Computed values

δ-Ni2Si(001), slab thickness = 10.5 Å | PBEsol | density of states N(E) averaged over approximately E_F ± 0.2 eV: 0.439 states/eV per atom
monoclinic HfTiIr2Si4 (Pm, No. 6), neutral Hf vacancy, 32-site supercell, all Δμ = 0 relative to the elemental phases | PBEsol | formation energy E_f: 1.27 eV
monoclinic PtNi6 (C2/m, No. 12) | MACE-MPA-0 (machine-learned potential) | average volume per atom: 11.7 Å³/atom
orthorhombic MoO3, two-dimensional (2D) nanosheet, 2 ML | PBEsol | valence band maximum below the vacuum level: 8.11 eV [lab value: MoO3 (Pnma): ionisation energy 9.5 eV]
ε-GaTe (P-6m2) | r2SCAN+D3(BJ) | a: 4.072 angstrom | unit-cell edge length c: 16.93 angstrom | mass per unit volume: 5.394 g/cc | average distance from each atom to its closest neighbor: 2.545 angstrom | mean interlayer spacing ⟨d⟩: 8.463 angstrom [lab value: GaTe (monoclinic, C2/m): density 5.44 g/cm³]
monoclinic NbW3S5Se3 (Cm, No. 8), two-dimensional (2D) nanosheet, number of layers: 1 | PBE (remark: doubtful) | WF: 5.45 eV
1T-NbSe2 (P-3m1, No. 164), two-dimensional (2D) nanosheet, number of layers: 1 | PBE+D3(BJ) | density of states N(E) averaged over approximately E_F ± 0.2 eV: 0.692 states/eV per atom
trigonal Ti3Co3Ge2Si (P3, No. 143), neutral Co vacancy, 27 atoms per supercell | rev-vdW-DF2 | density of states N(E) averaged over approximately E_F ± 0.4 eV: 0.749 states/eV per atom